First-principles data

DFT (PBEsol) predicts that orthorhombic Zr3InB4 (space group Pmmm) has a volume of 12.8 Å³/atom.

DFT (PBEsol) predicts that trigonal YZn2Ge2 (space group P-3m1) has a resistivity times mean free path, ρλ (along c) of 12.66 10⁻¹⁶ Ω m².